β-Si3N4 (space group P63/m), Ti on Si's site next to a vacancy of N, charge 0, spin 1/2, on the N site with 3 Si at a mean 1.73 Å, about Cs symmetry, nucleus: N with 3 Si at 1.73 to 1.75 Å, 3.51 Å from the atom with the most spin, mean of 2 alike by r2SCAN on HSE06 geometries => quadrupole coupling eQVzz/h of ¹⁴N -2.31 MHz, net spin on the atom (in its Voronoi cell) 0.022 electrons
a-In-Ga-O (cation ratio In:Ga = 1:2), In atom (bonded to 5 O; 3.14 Å from the defect) at an O vacancy holding two H (charge +2; as one H on metal and a hydroxyl; the missing O was bonded to 1 In and 2 Ga; nearest metals Ga at 1.8 Å, In at 2.1 Å, Ga at 2.2 Å, In at 3.3 Å and Ga at 3.6 Å) by HSE06 on r2SCAN geometries (remark: such values missed their lab check, which had only other elements; a learned potential made the glass; the structure isn't a minimum in HSE06) => quadrupole coupling C_Q of ¹¹⁵In -225 MHz